formula	symmetry	system	functional	result
BaAuSi	P2₁3, #198	neutral V_Ba, Ba-rich	DFT-r2SCAN	defect formation energy 2.89 eV
Cs2Se3S	P21/c	-	r2SCAN+rVV10	calculated density 4.05 g/cm3; energy relative to competing phases 37 meV atom⁻¹; crystal binding energy relative to isolated atoms 2.95 eV atom⁻¹
KY2SbTe2	P-3m1	(01-12) surface	r2SCAN+rVV10	E_vac − E_VBM 4.32 eV
Mg₂TlSn₂As₅	C222₁, #20	-	r2SCAN+rVV10	shear modulus G 14 GPa; modulus of elasticity 37 GPa
Ba2In2O5	I4122	-	DFT-r2SCAN	magnetization M 0.00 μB/atom
Ti₇C₆	R3̄m, #166	-	DFT-r2SCAN	calculated density 4.77 g/cm3; energy relative to competing phases 69 meV atom⁻¹; crystal binding energy relative to isolated atoms 6.95 eV atom⁻¹; density of states at the Fermi level 0.20 per eV per atom
Ag₂HfI₆	Fdd2, #43	-	DFT-HSE06	calculated band-gap energy 2.37 eV
Li₂MgTi₃O₈	P6₃mc, #186	-	DFT-r2SCAN	calculated density 3.56 g/cm3; energy relative to competing phases 38 meV atom⁻¹; crystal binding energy relative to isolated atoms 6.04 eV atom⁻¹
Ca₂GeS₄	Pnma, #62	(100) surface	DFT-r2SCAN	surface energy per unit area 0.58 J/m^2
Tl₂S	P6₃/mmc, #194	(0001) surface	r2SCAN+rVV10	surface energy per unit area 0.15 J/m^2
Ca₂SnTe₃	P3̄m1, #164	-	r2SCAN+rVV10	shear modulus G 27 GPa; modulus of elasticity 66 GPa
Sr₂Al₂O₅	Ima2, #46	(010) surface	DFT-r2SCAN	surface energy per unit area 1.41 J/m^2
La₇Nb₁₆N₃₂	Cm, #8	-	DFT-r2SCAN	calculated density 6.89 g/cm3; energy relative to competing phases 0 meV atom⁻¹; crystal binding energy relative to isolated atoms 6.47 eV atom⁻¹; density of states at the Fermi level 0.16 per eV per atom
FeAs3	P21/c	-	DFT-r2SCAN	shear modulus G 47 GPa; modulus of elasticity 116 GPa
FeAsO₄	P3₁21, #152	-	r2SCAN+U	bulk modulus K 25 GPa
NaTi₂N₃	Cmc2₁, #36	(110) surface	DFT-r2SCAN	E_vac − E_VBM 3.83 eV